Crystal	Symmetry	Method	Remark	Ballistic conductance per cross-sectional area of the bulk crystal for [10-1] transport at 300 K [×10¹⁵ S/m²]
HfN	Fm-3m	PBEsol + non-self-consistent spin-orbit coupling on rescaled r²SCAN geometries	not checked against measurements	1.15